formula & symmetry & system & method & remark & formation enthalpy [eV] \\
\hline
LiLuS2 & R-3m & neutral Li vacancy, 28-atom cell, from the pure elements & SOGGA11 & doubtful: it includes the strain energy of another functional's geometry & 3.25 \\
MgIn2Po4 & I-4 & neutral Po-on-Mg antisite defect, vs. pure elements, 35 atoms/cell & SG4 & doubtful & 2.43 \\